{"compound": "hexagonal Y2O3", "space_group": "P-3m1, no. 164", "system": "(0001) slab, top layer O, then Y", "method": "r²SCAN", "isotropic surface stress f (tensile positive) [N/m]": 4.3}
{"compound": "RuCaO3", "space_group": "Pnma, no. 62", "system": "(100) slab, top layer 2 O, then Ca", "method": "r²SCAN", "isotropic surface stress f (tensile positive) [N/m]": -0.1}
{"compound": "RhAsO4", "space_group": "I41md, no. 109", "system": "(100) slab, top layer O, then RhAsO2", "method": "r²SCAN", "isotropic surface stress f (tensile positive) [N/m]": 0.9}
{"compound": "NiLaBN", "space_group": "P4/nmm, no. 129", "system": "(100) slab, top layer NiLaBN, then NiLaBN", "method": "r²SCAN", "isotropic surface stress f (tensile positive) [N/m]": 1.4}
{"compound": "Y2As4O9", "space_group": "P-1, no. 2", "system": "(010) slab, top layer YO, then AsO", "method": "r²SCAN", "isotropic surface stress f (tensile positive) [N/m]": 1.0}
{"compound": "Si7C", "space_group": "P-43m", "system": "(100) surface, ending in half a plane of Si over 2 Si and SiC", "method": "r²SCAN", "isotropic surface stress f (tensile positive) [N/m]": 2.4}
{"compound": "AlZnY", "space_group": "P63/mmc, no. 194", "system": "(10-10) slab, top layer a half-occupied layer of Y, then ZnAl", "method": "r²SCAN", "isotropic surface stress f (tensile positive) [N/m]": 1.0}
{"compound": "GdTi2O5", "space_group": "Pbam", "system": "(101) surface, ending in Ti over GdO2, pattern: 1 of 2 that end so", "method": "r²SCAN+U", "isotropic surface stress f (tensile positive) [N/m]": -0.3}
{"compound": "Al2CaSe2S2", "space_group": "Cccm, no. 66", "system": "(011) slab, top layer SeS, then Al", "method": "r²SCAN", "isotropic surface stress f (tensile positive) [N/m]": 1.3}
{"compound": "BiSbTe3", "space_group": "P21/m, no. 11", "system": "(10-1) slab, top layer Te, then Te and Sb", "method": "r²SCAN+rVV10", "isotropic surface stress f (tensile positive) [N/m]": 0.0}
{"compound": "MgNiGe", "space_group": "Pnma", "system": "(001) surface, ending in Mg over Ge", "method": "r²SCAN", "isotropic surface stress f (tensile positive) [N/m]": 1.0}
{"compound": "GdCu2Si2", "space_group": "I4/mmm", "system": "(103) surface, ending in Cu over Si", "method": "r²SCAN", "isotropic surface stress f (tensile positive) [N/m]": 0.4}
{"compound": "Ni4La3Ge4", "space_group": "Immm, no. 71", "system": "(100) slab, top layer Ni4La3Ge4, then Ni4La3Ge4", "method": "r²SCAN", "isotropic surface stress f (tensile positive) [N/m]": 1.1}
{"compound": "Sn2Ni2Sr", "space_group": "P4/nmm, no. 129", "system": "(101) slab, top layer a half-occupied layer of Sr, then NiSn", "method": "r²SCAN", "isotropic surface stress f (tensile positive) [N/m]": 1.0}
{"compound": "Cu3VTe3S", "space_group": "R3m", "system": "(11-20) surface, ending in Te (out of CuTe) over Cu (out of CuTe) and CuVTeS", "method": "r²SCAN", "isotropic surface stress f (tensile positive) [N/m]": 0.2}
{"compound": "Fe3Si", "space_group": "Fm-3m, no. 225", "system": "(110) slab, top layer Fe3Si, then Fe3Si", "method": "r²SCAN", "isotropic surface stress f (tensile positive) [N/m]": 1.9}